Al5InP6 (space group P31m) by DFT (r2SCAN) => isotropic aggregate V$_S$ 4.080 km/s, Debye temperature from elastic wave velocities 487.5 K
gallium aluminum antimonide (Ga$_2$AlSb$_3$) (space group No. 119) by r²SCAN+D3(BJ) => isotropic aggregate V$_S$ 2.589 km/s, Debye temperature from elastic wave velocities 280.1 K
intermetallic WNb$_3$ (space group No. 10) by DFT-PBEsol => isotropic aggregate V$_S$ 1.986 km/s, Debye temperature from elastic wave velocities 260.9 K
cubic InN by PET-MAD-S 1.6 (machine-learned potential) => isotropic aggregate V$_S$ 2.779 km/s, Debye temperature from elastic wave velocities 371.4 K [experimental value: InN (wurtzite, P63mc): Debye temperature 660 K (calorimetric, calorimetry)]
R8 Si (space group No. 148) by GFN1-xTB (tight binding) => isotropic aggregate V$_S$ 4.364 km/s, Debye temperature from elastic wave velocities 531.9 K [experimental value: Si (Fd-3m): transverse speed of sound 5.41 km/s, Debye temperature 645 K (single crystal, 280 K)]
strontium barium magnesium antimonide (SrBaMg$_4$Sb$_4$) (space group No. 10) by DFT-PBEsol => isotropic aggregate V$_S$ 2.450 km/s, Debye temperature from elastic wave velocities 258.2 K
intermetallic TiMo (space group No. 65) by DFT-PBEsol => isotropic aggregate V$_S$ 2.567 km/s, Debye temperature from elastic wave velocities 346.6 K
GaAlPSb (space group Pmm2) by DFT-PBEsol => isotropic aggregate V$_S$ 2.955 km/s, Debye temperature from elastic wave velocities 337.8 K
Al$_3$PAsSb (space group No. 156) by DFT-PBE => isotropic aggregate V$_S$ 3.267 km/s, Debye temperature from elastic wave velocities 371.1 K
sodium lithium gallium selenide (NaLiGa$_2$Se$_4$) (space group No. 20) by DFT-PBEsol => isotropic aggregate V$_S$ 1.469 km/s, Debye temperature from elastic wave velocities 167.1 K
hafnium tantalum niobium carbide (Hf$_2$TaNbC$_4$) (space group No. 74), Imma ordering, 62% unlike pairs by PET-MAD-S 1.6 (machine-learned potential) => isotropic aggregate V$_S$ 3.725 km/s, Debye temperature from elastic wave velocities 540.5 K
Ga2AlPAs2 (space group I-4m2) by DFT-PBE => isotropic aggregate V$_S$ 3.202 km/s, Debye temperature from elastic wave velocities 373.2 K
ZnFe2HfO6 (space group R3) by DFT-PBE => isotropic aggregate V$_S$ 2.768 km/s, Debye temperature from elastic wave velocities 416.7 K
Li2CaSi (space group Pm-3m) by MACE-MPA-0 (machine-learned potential) => isotropic aggregate V$_S$ 3.123 km/s, Debye temperature from elastic wave velocities 380.3 K
HfSiN2O (space group P21) by DFT-PBE => isotropic aggregate V$_S$ 2.854 km/s, Debye temperature from elastic wave velocities 378.0 K
tantalum niobium phosphide (TaNb$_3$P$_4$) (space group No. 9), Cc ordering, 50% unlike pairs by PET-OMat-S (machine-learned potential) => isotropic aggregate V$_S$ 3.824 km/s, Debye temperature from elastic wave velocities 501.0 K